1. Au6Pd (space group P4/mmm): PBEsol formation enthalpy 0.03 eV atom⁻¹